{"formula": "amorphous ternary oxide containing indium and zinc in a mole ratio of 2 to 1", "case": "In atom (bonded to 5 O; 3.57 Å from the defect) at interstitial H (charge +1; as a hydroxyl; nearest metals Zn at 2.5 Å, In at 2.6 Å, In at 2.7 Å, In at 3.1 Å and Zn at 3.1 Å)", "xc": "DFT (r2SCAN)", "remark": "not checked against measurements; a learned potential made the glass; includes a lasting rearrangement of the glass; without the cell's charged background, about 0.2 eV higher per unit of positive charge; with the core hole its sign may differ", "ΔE_B(In 1s, initial state) with respect to the pristine-film In average [eV]": 0.22, "initial-state contribution to the In 1s binding energy shift, referenced to the same atom with no defect present [eV]": -0.07}
{"formula": "amorphous indium gallium zinc oxide with an atomic ratio of In:Ga:Zn = 3:1:1", "case": "In atom (bonded to 5 O; 2.76 Å from the defect) at an O vacancy holding one H (charge +1; as H on metal; the missing O was bonded to 1 In and 2 Ga; nearest metals Ga at 1.9 Å, Ga at 2.2 Å, In at 2.8 Å, In at 3.4 Å and In at 3.5 Å)", "xc": "DFT (r2SCAN)", "remark": "not checked against measurements; a learned potential made the glass; without the cell's charged background, about 0.2 eV higher per unit of positive charge; with the core hole its sign may differ", "ΔE_B(In 1s, initial state) with respect to the pristine-film In average [eV]": -0.03, "initial-state contribution to the In 1s binding energy shift, referenced to the same atom with no defect present [eV]": 0.23}
{"formula": "amorphous ternary oxide containing indium and gallium in a mole ratio of 1 to 1", "case": "In atom (bonded to 5 O; 3.85 Å from the defect) at interstitial H (charge -1; as a hydroxyl; nearest metals In at 2.4 Å, Ga at 2.6 Å, In at 2.8 Å, Ga at 3.1 Å and Ga at 3.3 Å)", "xc": "DFT (r2SCAN)", "remark": "not checked against measurements; a learned potential made the glass; metals trap two of the electrons, and in HSE06 such forms are almost never as stable as charge +1; without the cell's charged background, about 0.2 eV higher per unit of positive charge; with the core hole its sign may differ", "ΔE_B(In 1s, initial state) with respect to the pristine-film In average [eV]": -0.35, "initial-state contribution to the In 1s binding energy shift, referenced to the same atom with no defect present [eV]": -0.32}
{"formula": "melt-quenched amorphous InGaZnO4 (quench rate 270 K/ps)", "case": "In atom (bonded to 6 O; 3.93 Å from the defect) at an O vacancy with one H 4.0 Å away (charge +1; as H on metal; the missing O was bonded to 1 In and 2 Zn; the metals nearest to the vacant site are Zn at 1.8 Å, In at 2.2 Å, Zn at 2.3 Å, In at 2.8 Å and Ga at 3.1 Å)", "xc": "DFT (r2SCAN)", "remark": "not checked against measurements; a learned potential made the glass; includes a lasting rearrangement of the glass; without the cell's charged background, about 0.2 eV higher per unit of positive charge; with the core hole its sign may differ", "ΔE_B(In 1s, initial state) with respect to the pristine-film In average [eV]": -0.42, "initial-state contribution to the In 1s binding energy shift, referenced to the same atom with no defect present [eV]": -0.44}